According to r2SCAN+rVV10, an unsupported 6-cation-layer (001) slab cleaved from ferroelectric o-ZrO2 (Pca21) (c-axis polarization, 1×2 cell (53 Å²) containing 1 O vacancy and 1 Ca in place of Zr, the dopants in the outermost cation plane on the P− side, with 2 OH⁻ adsorbed on P+ and 2 H⁺ on P−) (remark: not checked against measurements; includes a lasting rearrangement of the host; sensitive to the arrangement of H) has a change in the vacuum level difference across the slab relative to the undoped slab (positively polarised face minus negatively polarised face) of -0.90 eV.
At the HSE06-D3//r2SCAN+rVV10 level, O3 adsorbate on a clean InAs(110) substrate (undissociated, 0.64 molecules/nm²) (remark: the same calculation in r2SCAN+rVV10 missed its lab check; at best metastable, as a reacted form is lower in r2SCAN+rVV10; a bond of the surface opens) shows an energy of adsorption, negative when adsorption is favorable of -2.06 eV.
According to r2SCAN+rVV10, a surface W atom (bonded to 10 W, and to N of the adsorbate; 0.1 Å above the adsorbate-free surface's top heavy atom; one of 2 alike) beside the adsorbed product of the step NH3 → NH2* + H* (NH3 dissociates at a bond to H) on bare W(110) (coverage 0.88 per nm²) (remark: the product may have lower forms) has a d_min(W–W) of 2.72 Å, a W-W bond length (max) of 3.19 Å and a W(surface)-N(adsorbate) bond distance of 2.16 Å.
According to r2SCAN+rVV10//rev-vdW-DF2, SiFN(CH3)2(ads) → N(CH3)2(ads) + SiF(ads) on mixed-terminated (Si/Ti) Ti5Si3(0001) (remark: not checked against measurements; run without spin, with rev-vdW-DF2's change with spin added; the program warned about an electronic state) has a reaction energy with each species adsorbed separately of 0.21 eV.
At the PBEsol (partly with r2SCAN force constants) + T-matrix and Boltzmann transport level, the Ce_Ga defect in beta-gallia (octahedral Ga site, +1 charge state, free-carrier scattering neglected, defect concentration 1×10²⁰ cm⁻³) (remark: the same calculation in r2SCAN missed its lab check on dopants that give free carriers; the longest shear waves are probably too slow) shows an average defect scattering rate of 1 THz phonons from mass contrast alone of 0.11 ns⁻¹.
At the DD-PBE0 on HSE06 geometries level, the Mn_La defect in A-lanthanum(III) oxide (charge +1, spin 3/2, about Cs symmetry, nucleus: O with 1 Mn at 1.76 Å and 3 La at 2.41 to 2.44 Å, 1.76 Å from the atom with the most spin) (remark: this charge is never the stable one) shows an a_iso(¹⁷O) of -1.58 MHz, a ¹⁷O anisotropic hfi parameter (A∥ − a)/2 of 6.93 MHz, a ¹⁷O quadrupole coupling constant of -6.20 MHz and an atomic spin population (Voronoi partitioning) of 0.013 electrons.
At the harmonic transition-state theory on rev-vdW-DF2 level, Al(Me-amd)(C2H5)2 dissociation on Al-terminated NiAl(100) (Al(Me-amd)(C2H5)2* → Al(C2H5)2* + Me-amd*) (Me-amd: N,N'-dimethylacetamidinate) (remark: this method missed its lab check on barriers; a bond is so stretched that an adsorbate may be little more than its pieces) shows a log₁₀ of the forward rate constant kf (s⁻¹) at 200 °C of 5.4, a log₁₀ of the forward rate constant kf (s⁻¹) at 300 °C of 6.9 and a log₁₀ of the forward rate constant kf (s⁻¹) at 400 °C of 7.9.
At the HSE level, Ni on Cd's site in wurtzite CdSe (P63mc) (remark: this method missed its lab check) shows an only stable charge state q of 0.00 e.